| compound | symmetry | system | functional | remark | E_surf [J/m^2] |
|---|---|---|---|---|---|
| TaW6 | I4/mmm | (101) surface, 9.4 Å film | EAM (force field) | - | 2.87 |
| KHO(010) surface | P21/c, #14 | 9.8 Å thin film | optB88-vdW | doubtful: it includes the strain energy of another functional's geometry | 0.58 |
| ordered In0.6Ga0.4As0.6Sb0.4(100) surface | Imm2, #44 | 8.6 Å thin film | PET-MAD-S 1.6 (machine-learned potential) | - | 0.49 |
| CaCu2S2 (calcium copper sulfide) | P-3m1, #164 | (11-20) face, 15.4 Å thin film | DFT-LDA | doubtful: it includes the strain energy of another functional's geometry | 0.76 |
| Sc2Ti2Ge2N | I4/mmm | (100) surface, 10.0 Å film | vdW-DF2 | doubtful: it includes the strain energy of another functional's geometry | 1.33 |
| ordered ZnSn0.5Si0.5N2(110) surface | Pmn21, #31 | 8.4 Å thin film | r²SCAN+D3(BJ)-ATM | - | 1.90 |
| Rh-Co compound Rh4Co | I4/m, #87 | (110) face, 12.5 Å thin film | r2SCAN meta-GGA | - | 2.65 |
| Ca2Pd6Sb (calcium palladium antimonide) | C2/m, #12 | (100) face, 4.7 Å thin film | DFT (PBEsol) | - | 1.26 |
| Pt-Pd-Zn compound Pt5PdZn4 | P4/mmm, #123 | (101) face, 11.1 Å thin film | HISS | doubtful: it includes the strain energy of another functional's geometry | 1.89 |
| Rb2WBr6 (rubidium tungsten bromide) | Fm-3m, #225 | (111) face, 6.0 Å thin film | DFT (PBEsol) | - | 0.08 |
| Rb2NiSb2 (rubidium nickel antimonide) | Cmcm, #63 | (100) face, 7.3 Å thin film | HSE06 hybrid DFT | doubtful: it includes the strain energy of another functional's geometry | 0.15 |
| Pb3S2Se(010) surface | P21/m, #11 | 9.0 Å thin film | DFT (PBEsol) | - | 0.28 |
| Ga5PAs2Sb2 | Cm | (010) surface, 8.2 Å film | DFT (PBEsol) | - | 0.62 |
| Sc4TiO4Se4(100) surface | C2/m, #12 | 19.7 Å thin film | SevenNet-0 (machine-learned potential) | - | 0.61 |
| CdBiS2Cl(100) surface | C2/m, #12 | 12.7 Å thin film | r²SCAN+D3(BJ) | - | 0.57 |
| Fe-Co-Ni compound FeCo3Ni3 | P63/m, #176 | (0001) face, 10.0 Å thin film | DFT (PBEsol) | - | 2.53 |
| TaNbWMo | P4mm | (110) surface, 6.8 Å film | vdW-DF-C09 | doubtful: it includes the strain energy of another functional's geometry | 3.39 |
| Zr8Au | I4/mmm | (100) surface, 19.1 Å film | DFT-LDA | doubtful: it includes the strain energy of another functional's geometry | 2.13 |
| Cd3S2Se(10-10) surface | P63mc, #186 | 7.3 Å thin film | CHGNet 0.3.0 (machine-learned potential) | - | 0.18 |
| K2YO6I(110) surface | Fm-3m, #225 | 11.6 Å thin film | r2SCAN meta-GGA | - | 1.30 |
| layered LiRhO2(11-20) surface | R-3m, #166 | 4.6 Å thin film | r2SCAN meta-GGA | - | 2.37 |
| mercuric sulfide(100) surface | Pmn21, #31 | 15.3 Å thin film | r2SCAN meta-GGA | - | -0.04 |
| Nb5Ir4Pd | P4/mmm | (110) surface, 8.0 Å film | DFT (PBEsol) | - | 2.86 |
| Ru-Co-Al compound Ru2CoAl2 | I4/mmm, #139 | (001) face, 14.0 Å thin film | PET-OMat-S (machine-learned potential) | - | 1.24 |